clean AlN(101̄0), band of the Al-N stretch of N bonded to Al and two C (mixed with the symmetric N-C stretch of CH3 bonded to N; one mode per cell) at the reacting site after the step SiMe3(NMe2) → SiMe3* + NMe2*, A_cell = 0.9 nm²; PBEsol (remark: not checked against measurements; the product may have lower forms); out-of-plane IR intensity per cell: 0.8 km/mol
amorphous SiO₂ with a surface OH density of 4.1 nm⁻², band of the O-H stretch of hydrogen-bonded OH bonded to Si (one mode per cell) at the reacting site before the step O-H* + O-HfBr3* → (O)2HfBr2* + HBr (earlier: HfBr4 binds at O-H and loses Br as HBr), A_cell = 1.5 nm²; PBEsol (remark: not checked against measurements; one small patch, and a learned potential made the glass; rough, from few k-points); integrated IR absorption intensity per cell, summed over both in-plane polarisations: 910 km/mol
β-Si₃N₄(0001) covered with NH₂ (6.0 nm⁻²) and NH (6.0 nm⁻²), band of the antisymmetric Si-O stretch of O bonded to C and Si (one mode per cell) at the reacting site after the step N-H* + SiPh(OMe)3 → N-SiPh(OMe)2* + MeOH, A_cell = 1.5 nm²; rev-vdW-DF2 (remark: not checked against measurements; the product may have lower forms); out-of-plane IR intensity per cell: 12 km/mol
α-Al₂O₃(0001) (hydroxylated, bridging OH: 15.3 nm⁻²), band of the bend of OH bonded to two Al (the 3rd highest in wavenumber of 3 such; 2 modes per cell) at the reacting site after the step O-H* + SiPh(OMe)3 → O-SiPh(OMe)2* + MeOH, A_cell = 1.4 nm²; rev-vdW-DF2 (remark: not checked against measurements; the product may have lower forms); out-of-plane IR intensity per cell: 8.2 km/mol
Ge(111) with each topmost Ge atom capped by a single H, band of the Ge-H stretch of GeH bonded to three Ge (4 modes per cell) at the reacting site after the step Ge-H* + MoO2Cl2 → Ge-MoO2Cl* + HCl, A_cell = 1.2 nm²; rev-vdW-DF2 (remark: not checked against measurements; the product may have lower forms); out-of-plane IR intensity per cell: 35 km/mol
hydroxylated m-HfO₂(001) with 7.6 bridging OH/nm², band of the antisymmetric Hf-O stretch of OH bonded to two Hf (mixed with the antisymmetric Hf-O stretch of O bonded to two Hf and Mo; 2 modes per cell) at the reacting site before the step O-H* + O-MoO2Cl* → (O)2MoO2* + HCl (earlier: MoO2Cl2 binds at O-H and loses Cl as HCl), A_cell = 1.1 nm²; r2SCAN+rVV10 (remark: not checked against measurements; less sure, as it couples to atoms that were held); out-of-plane IR intensity per cell: 8.0 km/mol
amorphous InGaZnO₄ with a surface OH density of 6.9 nm⁻², band of the O-H stretch of OH bonded to Ga (one mode per cell) at the reacting site before the step O-ZrCl3* + H2O → O-ZrCl2(OH)* + HCl (earlier: ZrCl4 binds at O-H and loses Cl as HCl), A_cell = 1.2 nm²; rev-vdW-DF2 (remark: not checked against measurements; one small patch, and a learned potential made the glass; other bonds also changed, which the equation doesn't show); out-of-plane IR intensity per cell: 11 km/mol
pristine Mo(110) slab, band of the skeletal bend at C bonded to three C and Ru (mixed with the rock of CH3 bonded to C; the highest in wavenumber of 3 such; one mode per cell) at the reacting site after the step Ru(dmbd)(CO)3 → Ru(dmbd)(CO)2* + CO* (dmbd = 2,3-dimethylbutadiene), A_cell = 1.1 nm²; PBEsol (remark: not checked against measurements; the product may have lower forms); out-of-plane IR intensity per cell: 0.0 km/mol
pristine Ir(111) slab, band of the rock of CH3 bonded to O (2 modes per cell) at the reacting site before the step OMe* + H* → MeOH (earlier: MeOH dissociates at a bond to H), A_cell = 1.0 nm²; r2SCAN+rVV10 (remark: not checked against measurements); out-of-plane IR intensity per cell: 7.5 km/mol
bare Ru(0001), band of the umbrella of CH3 bonded to C (2 modes per cell) at the reacting site before the step ZnEt* → Zn* + Et* (earlier: ZnEt2 dissociates at its bond to Et), 1.0 nm² cell; rev-vdW-DF2 (remark: not checked against measurements); out-of-plane IR intensity per cell: 3.8 km/mol
Si(001)-(2×1) slab with the remaining surface sites passivated by hydrogen, band of the rock of GeH3 bonded to Si (mixed with the rock of GeH3 bonded to Ge; motion of the slab's own bonds; 2 modes per cell) at the reacting site after the step Ge2H6(g) → GeH3* + GeH3* (at the two atoms of one dimer (bare Si and bare Ge)), A_cell = 2.4 nm²; PBEsol (remark: not checked against measurements; the product may have lower forms; rough, from few k-points); integrated IR absorption intensity per cell, summed over both in-plane polarisations: 15 km/mol
pristine Rh(111) slab, band of the antisymmetric N-C stretch of CH3 bonded to N (mixed with the rock of CH3 bonded to N; the higher in wavenumber of 2 such; one mode per cell) at the reacting site before the step NMe2* + H* → HNMe2 (earlier: HNMe2 dissociates at a bond to H), A_cell = 1.0 nm²; r2SCAN+rVV10 (remark: not checked against measurements); out-of-plane IR intensity per cell: 0.0 km/mol